| Compound | System | Theory | Remark | Thermochemical threshold at 0 K [eV] |
|---|---|---|---|---|
| gas-phase dissociative ionization e⁻ + TiCpBr3 → TiCpBr2⁺ + Br + 2 e⁻ | - | PBE0-D3(BJ)//ωB97X-D3(BJ) | not checked against measurements | 10.57 |
| gas-phase dissociative ionization e⁻ + TeCl(OMe) → Te(OMe)⁺ + Cl + 2 e⁻ | - | ωB97M-V//ωB97X-D3(BJ) | not checked against measurements | 11.07 |
| CF₃CHCHCF₂⁺ + F + 2e⁻ channel in electron ionization of gas-phase CF₃CH=CHCF₃ | parent molecule: (E)-1,1,1,4,4,4-hexafluoro-2-butene | CCSD(T)//ωB97X-D3(BJ) | - | 13.14 |
| electron-induced fragmentation of a free Sn(SH) molecule into a singly charged tin cation, neutral SH and 2 outgoing electrons | - | PBE0-D3(BJ)//ωB97X-D3(BJ) | not checked against measurements | 10.17 |
| the gas-phase dissociative ionization e⁻ + CF3OCHF2 → CF3OCF2 + H⁺ + 2 e⁻ | parent molecule: difluoromethyl trifluoromethyl ether | ωB97M-V//ωB97X-D3(BJ) | - | 17.91 |
| gas-phase dissociative electron attachment e⁻ + GeCl(NMe2) → Ge(NMe2) + Cl⁻ | - | ωB97M-V//ωB97X-D3(BJ) | not checked against measurements | 0.63 |
| the gas-phase dissociative ionization e⁻ + acnac → CH3C(O)CHC(CH3)NCH2 + H⁺ + 2 e⁻ | parent molecule: the neutral radical of the 4-methylamino-3-penten-2-onato ligand | PBE0-D3(BJ)//ωB97X-D3(BJ) | not checked against measurements | 15.66 |
| gas-phase dissociative ionization e⁻ + AlMe2(NEtMe) → AlMe(NEtMe) + CH3⁺ + 2 e⁻ | - | ωB97M-V//ωB97X-D3(BJ) | not checked against measurements | 13.44 |
| polar dissociation of an isolated Zr(CF₃)Cl₃ molecule to ZrCl₃⁺ and CF₃⁻ by electron impact | - | ωB97M-V//ωB97X-D3(BJ) | not checked against measurements | 8.88 |
| the gas-phase dissociative ionization e⁻ + GeH3(CF3) → GeH2(CF3)⁺ + H + 2 e⁻ | - | B2GP-PLYP-D3(BJ)//ωB97X-D3(BJ) | not checked against measurements | 11.93 |
| the gas-phase ion-pair formation e⁻ + MoH2F2 → MoHF2⁺ + H⁻ + e⁻ | - | CCSD(T)//ωB97X-D3(BJ) | not checked against measurements; a ground state's spin is unsure | 10.84 |
| gas-phase dissociative attachment (e + Ir(NH₂)₂ → NH₂ + Ir(NH₂)⁻) | - | ωB97M-V//ωB97X-D3(BJ) | not checked against measurements | 2.71 |
| IrS₂⁻ formation by electron attachment to gas-phase IrS₃ with loss of a neutral sulfur atom | - | ωB97M-V//ωB97X-D3(BJ) | not checked against measurements; spin-contaminated | 0.48 |
| the gas-phase dissociative ionization e⁻ + Mo(MeCp)2 → Mo(MeCp) + MeCp⁺ + 2 e⁻ | - | B2GP-PLYP-D3(BJ)//ωB97X-D3(BJ) | not checked against measurements; a ground state's spin is unsure | 13.66 |
| the gas-phase ion-pair formation e⁻ + S3 → S2⁺ + S⁻ + e⁻ | parent molecule: trisulfur | r²SCAN-D4//ωB97X-D3(BJ) | not checked against measurements | 10.12 |
| dissociative ionization of gas-phase C₂F₅Cl by electron impact to give C₂F₅⁺ + Cl + 2e⁻ | parent molecule: chloropentafluoroethane | ωB97M-V//ωB97X-D3(BJ) | - | 12.80 |
| gas-phase dissociative electron attachment e⁻ + GeMe(SiH3) → GeMe⁻ + SiH3 | - | CCSD(T)//ωB97X-D3(BJ) | not checked against measurements | 1.57 |
| gas-phase dissociative electron attachment e⁻ + Si(NMe2)2(OH) → Si(NMe2)2 + OH⁻ | - | r²SCAN-D4//ωB97X-D3(BJ) | not checked against measurements | 1.99 |
| appearance of Cl⁺ from gaseous SiCl₂BrI under electron impact (co-products: SiClBrI + 2 e⁻) | - | CCSD(T)//ωB97X-D3(BJ) | not checked against measurements | 17.38 |
| dissociation of an isolated Ta(SiH₃)Cl₄ molecule into Ta(SiH₃)Cl₃ and Cl⁻ upon capture of a free electron | - | PBE0-D3(BJ)//ωB97X-D3(BJ) | not checked against measurements | 0.36 |
| gas-phase negative-ion formation process PdS + e⁻ → S⁻ + Pd | - | CCSD(T)//ωB97X-D3(BJ) | not checked against measurements | 0.65 |
| gas-phase ion-pair formation e⁻ + (SiH2O)3 → H5O3Si3⁺ (SMILES O1[SiH]O[SiH2]O[SiH2]1) + H⁻ + e⁻ | parent molecule: cyclotrisiloxane | ωB97M-V//ωB97X-D3(BJ) | not checked against measurements | 9.90 |
| gas-phase dissociative electron attachment e⁻ + 4-MeC6H4NH2 → C7H7 (SMILES Cc1cc[c]cc1) + NH2⁻ | parent molecule: 4-methylaniline | PBE0-D3(BJ)//ωB97X-D3(BJ) | not checked against measurements | 3.88 |
| the gas-phase dissociative electron attachment e⁻ + Al(OAc) → Al⁻ + OAc | - | CCSD(T)//ωB97X-D3(BJ) | not checked against measurements | 5.00 |